Calculated properties

crystal	symmetry	system	method	remark	formation energy [eV]
Mo2S3Te	P2/m	neutral S interstitial, 24-atom cell, from the pure elements	rVV10	doubtful: the cell, or its vacuum, may be too small for this result	1.1
YZr2Cu9	R-3m	neutral Y-on-Zr antisite, 36-atom cell, from the pure elements	HSE06	doubtful: it includes the strain energy of another functional's geometry	0.0
In$_{5}$GaAs$_{2}$Sb$_{4}$	P1, triclinic	Va$_\text{Sb}^{0}$ (site 2 of 4), 36-atom simulation cell, with respect to the elemental phases	PET-MAD-S 1.6 (machine-learned potential)	-	2.3
MgPb$_{2}$SnTe$_{4}$	P2/m, monoclinic	Mg$_\text{i}^{0}$, 32-atom simulation cell, with respect to the elemental phases	PET-MAD-S 1.6 (machine-learned potential)	-	0.4
Al$_{7}$P$_{2}$As$_{5}$	Cm, monoclinic	Va$_\text{As}^{0}$ (site 3 of 5), 42-atom simulation cell, with respect to the elemental phases	r2SCAN	-	4.5
Na$_{2}$AgSbBr$_{6}$	R3, rhombohedral	Na$_\text{i}^{0}$, 30-atom simulation cell, with respect to the elemental phases	HSE06	doubtful: it includes the strain energy of another functional's geometry	-0.5
Cu$_{2}$HfSSe$_{2}$	P-1, triclinic	S$_\text{Se}^{0}$ (6-fold site), 24-atom simulation cell, with respect to the elemental phases	PET-OMAD-S+D3(BJ) (machine-learned potential)	-	-0.5
Cs$_{2}$LuAgCl$_{6}$	Fm-3m, cubic	Ag$_\text{Cs}^{0}$, 40-atom simulation cell, with respect to the elemental phases	PBEsol+D3(BJ)	doubtful: it includes the strain energy of another functional's geometry	4.8
Al4GaInAs6	P3m1	neutral As_Ga defect, vs. pure elements, 48 atoms/cell	r2SCAN	-	2.2
Ga4Al3As6Sb	Cm	neutral As-on-Al antisite (site 1 of 3), 56-atom cell, from the pure elements	r2SCAN	-	2.4
Sr3Pd8Au	C2/m	neutral Sr vacancy (20-fold site), 36-atom cell, from the pure elements	SevenNet-l3i5 (machine-learned potential)	-	3.4
Ra$_{2}$ZrSnO$_{6}$	Fm-3m, cubic	Ra$_\text{Zr}^{0}$, 40-atom simulation cell, with respect to the elemental phases	PBEsol	doubtful	10.8
SrZrGeO$_{5}$	C2/c, monoclinic	Li$_\text{i}^{0}$, 32-atom simulation cell, with respect to the elemental phases	HSE06	doubtful: it includes the strain energy of another functional's geometry	1.3
NbMoN$_{2}$	Pmma, orthorhombic	N$_\text{i}^{0}$, 32-atom simulation cell, with respect to the elemental phases	PET-MAD-S 1.6 (machine-learned potential)	-	2.0
Li2TiF6	P-31m	neutral F vacancy, 27-atom cell, from the pure elements	r2SCAN	-	5.3
Sr$_{2}$Mg$_{6}$Zn$_{3}$	P31m, trigonal	Va$_\text{Mg}^{0}$ (8-fold site), 33-atom simulation cell, with respect to the elemental phases	HSE06	doubtful: it includes the strain energy of another functional's geometry	0.6